With GGA-PBEsol, we obtain for the band of the rock of CH3 bonded to C (mixed with the C-C stretch of CH3 bonded to C; the 4th highest in wavenumber of 5 such; 2 modes per cell) at the reacting site after the step O-HfCl3* + tBuOH → O-HfCl2(OtBu)* + HCl (earlier: HfCl4 binds at O-H and loses Cl as HCl) on hydroxylated α-cristobalite SiO2(101) (single silanols, 4.9 OH/nm²) (1.6 nm² cell) (remark: not checked against measurements; the product may have lower forms; rough, from few k-points) an I_IR per cell (in-plane, x + y) of 2.8 km/mol.